crystal & symmetry & system & method & remark & result \\
\hline
gaseous GeO & - & name: germanium monoxide & ωB97X-D3(BJ) & - & zero point energy (ZPE) 0.065 eV; harmonic vibrational frequency 1053 cm⁻¹ \\
reactant complex of the gas-phase reaction RuCp2 + C6H5OH → Ru(OC6H5)Cp + CpH & - & singlet; second reactant: a molecular model of a phenolic hydroxyl; surface modeled: an oxidised carbon mask, or a resist & ωB97X-D3(BJ) & - & entropy minus the summed entropies of the isolated reactants, all at 1 bar and 298 K -154.0 J/(mol K); sum of Hirshfeld atomic charges Σq over the fragment from reactant 1 0.06 e \\
4H-SiC & P6$_3$mc & N$_\text{C}$–P$_\text{Si}$ pair, 4H polytype, charge 0, on the C site with 4 Si at 1.88 to 1.90 Å and the Si site with 4 C at 1.88 to 1.89 Å, atom: P with 3 C at 1.80 to 1.81 Å and 3 Si at 2.50 to 2.52 Å, part of the defect & r2SCAN meta-GGA & - & P Bader charge q (ground state) 1.32 e \\
dissociation of adsorbed CH$_2$NH into adsorbed CHNH and H on the Al/Sc-terminated Al$_3$Sc(111) surface & - & - & optB88-vdW//rev-vdW-DF2 & the same calculation in rev-vdW-DF2 missed its lab check & barrier height from the adsorbed reactant to the transition state 0.67 eV; E$_{TS}$ − E(gas-phase reactant) -1.45 eV \\
hfac adsorbed on Ru(0001) & - & hfac: hexafluoroacetylacetonate & r2SCAN+rVV10//rev-vdW-DF2 & the same calculation in rev-vdW-DF2 missed its lab check & E$_{form}$ using H$_2$O, CH$_4$, HF and H$_2$ gases as references 7.88 eV \\
an isolated pair of neutral Li and Hg atoms & - & lowest electronic state found, relative to the separate atoms & scalar-relativistic CCSD(T) & not checked against measurements & interatomic potential at 0.7 Å 145.9 eV; interatomic potential at 0.8 Å 93.22 eV; interatomic potential at 0.9 Å 60.67 eV; interatomic potential at 1 Å 40.04 eV; interatomic potential at 1.1 Å 26.92 eV; interatomic potential at 1.2 Å 18.46 eV \\
Ir(111), with a quarter layer of O in fcc hollows (2×2) & - & Co atom (in C10H10Co2O4; bonded to 3 C and Co, and to 4 Ir of the surface) of reacted dicobalt hexacarbonyl tert-butylacetylene (split into C10H10Co2O4 (on Ir), CO (on Ir and O) and CO2 (with O from the slab, with no bond to the surface)), coverage 0.98 per nm² & r2SCAN ΔSCF on r2SCAN+rVV10 geometries & its lab check passed, but had no case like this; its calibration, in a metal, may not carry over; other products may be lower; less sure for a transition metal in a compound & cobalt 2p3/2 electron binding energy below the Fermi level after calibration against a single experimental peak 778.91 eV \\
a shorted capacitor of wurtzite AlN (0001) between SrO-ended SrNbO3(001) electrodes & - & 8 cation planes thick, cubic perovskite SrNbO3 strained to fit the film, abrupt single-domain model & r2SCAN+rVV10 & the same calculation in HSE06 missed its lab check; the electrode is strained by up to 5.7%; an electrode reconstructed; sensitive to spin & Φ$_n$ (P pointing away from the interface) 3.88 eV; electron barrier Φ$_e$ at the interface with positive bound polarization charge 0.74 eV; hole Schottky barrier height with polarization pointing away from the interface 0.94 eV; hole injection barrier at the electrode to which the polarization points 4.09 eV \\
polar o-HfO$_2$ co-doped on the cation sublattice with Lu (12.5%) and Nb (12.5%) & - & zero pressure, single Hf$_{24}$Lu$_4$Nb$_4$O$_{64}$ SQS realization, uniform (no nucleation or domain walls) switching through the tetragonal phase & r2SCAN+rVV10 & not checked against measurements & polarization switching barrier 61.0 meV per formula unit; energy difference between the reversed and initial states at fixed dopant positions -2.0 meV per formula unit; spontaneous polarization P$_s$ (half the switched charge along c) 54.6 μC cm⁻² \\
outward migration of B at the Si-terminated (111) face of C54-phase TiSi$_2$ & - & axes a < b < c, 1.5 B atoms/nm², from its most stable site 2.15 to 4.3 Å deep to that up to 2.15 Å deep & rev-vdW-DF2 + harmonic transition-state theory & not checked against measurements; the clean surface is partly reconstructed & log10 k (k in s⁻¹) at 200 °C 2.3; log10 k (k in s⁻¹) at 300 °C 4.2; log10 k (k in s⁻¹) at 400 °C 5.6 \\
gaseous TeBr(NH2) & - & name: amidobromotellurium & ωB97M-V without VV10//ωB97X-D3(BJ) & - & electric dipole moment 1.67 D \\
amorphous SiCN:H dielectric whose H atomic fraction is 39% (represented by Si$_{36}$N$_{22}$C$_{28}$H$_{54}$) & - & reaction Si-H + HF → Si-F + H2 of one molecule with one Si-H bond, at one 1.5 Å bond picked for a low product, with the attacked Si bonded to 1 H, 2 N and 1 C, and the leaving H to 1 Si, in the product & r2SCAN+rVV10 & the glass is a bond-switching model & r(Si_attacked–F_molecule) 1.64 Å \\
the gas-phase dissociative ionization e⁻ + Rh(PF3)3 → Rh(PF3)2 + PF3⁺ + 2 e⁻ & - & - & B2GP-PLYP-D3(BJ)//ωB97X-D3(BJ) & not checked against measurements & thermochemical reaction threshold ΔE(0 K) 12.70 eV \\
Si(001)-(2×1) with all other surface sites capped by H & - & reaction SbH3(g) → SbH2* + H* (dissociative adsorption) at the two atoms of one dimer (bare Ge and bare Ge), 2.36 nm² supercell & transition-state theory on HSE06-D3(BJ)//r2SCAN+rVV10 with a ωB97M-V cluster correction & r2SCAN+rVV10 missed its lab check on barriers & base-10 logarithm of the per-site rate (s⁻¹, per free site) of barrier crossing from the gas at 1 Torr and 400 °C 2.6; base-10 logarithm of the per-site rate (s⁻¹, per free site) of barrier crossing from the gas at 1 Torr and 600 °C 2.5; base-10 logarithm of the per-site rate (s⁻¹, per free site) of barrier crossing from the gas at 1 Torr and 800 °C 2.5; base-10 logarithm of the per-site rate (s⁻¹, per free site) of barrier crossing from the gas at 1 Torr and 1000 °C 2.5; log10 k (s⁻¹) for barrier crossing from the adsorbed state, 400 °C 6.8; log10 k (s⁻¹) for barrier crossing from the adsorbed state, 600 °C 8.0 \\
amorphous Ga-Zn oxide (Ga:Zn = 1:2) & - & O atom (bonded to 1 Ga and 3 Zn at 1.91 to 2.04 Å), defect-free, quenched sample 1 & r2SCAN meta-GGA & such values missed their lab check; a learned potential made the glass & ¹⁷O quadrupole coupling C_Q (eQV_zz/h) 1.79 MHz; electric field gradient asymmetry parameter 0.81 \\
c-Si & - & Al$_\text{Si}$–Au$_\text{Si}$ pair, total magnetization (μB): 2 for q = 0, 1 for q = -1 & r2SCAN meta-GGA & the spin is unsure; a lower electronic state was found; such values missed their lab check & E(q = 0, R$_{eq}$ of q = -1) − E(q = 0, R$_{eq}$ of q = 0) 0.11 eV; electron–phonon coupling strength (Huang–Rhys factor) in charge state 0, from the geometry of charge state -1 7.4; effective phonon energy ħΩ in charge state 0, along the 0/-1 configuration coordinate 15 meV; E(q = -1, R$_{eq}$ of q = 0) − E(q = -1, R$_{eq}$ of q = -1) 0.09 eV; electron–phonon coupling strength (Huang–Rhys factor) in charge state -1, from the geometry of charge state 0 5.9; effective phonon energy ħΩ in charge state -1, along the 0/-1 configuration coordinate 15 meV \\
reaction CFCl$_2$Br(g) + e⁻ → CFCl$_2$⁺(g) + Br(g) + 2e⁻ & - & - & PBE0-D3(BJ)//ωB97X-D3(BJ) & - & thermochemical reaction threshold ΔE(0 K) 10.65 eV \\
gas-phase reaction MoO → Mo + O & - & - & ωB97M(2)//PBE0-D3(BJ) & not checked against measurements & bond strength as the dissociation enthalpy at T = 298 K 535.3 kJ mol⁻¹ \\
dissociation of adsorbed CH$_2$CNCH$_2$ into adsorbed CH$_2$NCCH and H on the Ni/Si-terminated NiSi(111) surface & - & - & harmonic transition-state theory on RPBE//rev-vdW-DF2 & the surface itself rearranges & log10 of the forward rate constant in s⁻¹ at 200 °C 3.7; log10 of the forward rate constant in s⁻¹ at 300 °C 5.4; log10 of the forward rate constant in s⁻¹ at 400 °C 6.6 \\
SiH2(NMe2)2 adsorbed on hydroxylated α-Al2O3(0001), with 15.3 bridging OH per nm² & - & coverage 0.73 per nm², intact & ωB97M-V//r2SCAN+rVV10 & not checked against measurements & binding energy to the surface (negative if bound) -0.74 eV \\
AlN(0001) fully covered by NH$_2$ and NH$_3$ in a 3:1 ratio, one per top Al site & - & reaction N-H* + MoCp2H2 → N-MoH(C5H5)2* + H2 (MoCp2H2 = bis(cyclopentadienyl)dihydridomolybdenum), surface cell area 1.00 nm² & r2SCAN+rVV10 & this method missed its lab check on barriers; a higher saddle may lie on the way; the polar slab has an unscreened field & E$_a$ from the adsorbed state 3.68 eV; transition-state energy relative to the separated reactants 2.98 eV \\
6-atom Pt cluster on the bare (001) surface of tetragonal, β-Mo$_2$N-type W$_2$N & - & not reacted with the substrate & DFT (PBEsol) & the same calculation in r2SCAN+rVV10 missed its lab check; rests on an intact structure that is metastable against reacting with the surface; the surface is metastable, as it has a lower form & energy of the heaped or upright form less the flat-lying form 2.33 eV \\
beta-Ga2O3 & C2/m & interstitial W & r2SCAN meta-GGA & the spin is unsure; a lower state may be missing & local magnetic moment on the W atom in charge state +4, within its PAW sphere 1.70 Bohr magnetons; local magnetic moment on the W atom in charge state +3, within its PAW sphere 0.90 Bohr magnetons; local magnetic moment on the W atom in charge state +2, within its PAW sphere 1.61 Bohr magnetons \\
the gas-phase ion-pair formation e⁻ + SeOBr2 → SeOBr⁺ + Br⁻ + e⁻ & - & - & B2GP-PLYP-D3(BJ)//ωB97X-D3(BJ) & not checked against measurements & thermochemical reaction threshold ΔE(0 K) 7.68 eV \\